Computed values

Formula, Space group, System, Functional, "mc* (electrons, n = 10¹⁸ cm⁻³, T = 300 K) [m₀]", Power factor S²σ at optimal electron doping at 300 K for a relaxation time of 10 fs [μW/(cm K²)], Maximum n-type power factor along the best axis at 300 K (τ = 10 fs) [μW/(cm K²)], Hole conductivity effective mass at p = 10¹⁸ cm⁻³ and 300 K [m₀], "(S²σ)_max for hole doping (CRTA, τ = 10 fs, T = 300 K) [μW/(cm K²)]", Peak thermoelectric power factor (PF) for holes along the most favourable axis at 300 K with a constant relaxation time of 10 fs [μW/(cm K²)]
cubic antiperovskite Ca₃GeO, No. 221, "temperature: 300, doping: 18", r²SCAN with spin-orbit coupling, 0.12, 4.5, 4.5, 0.12, 3.9, 3.9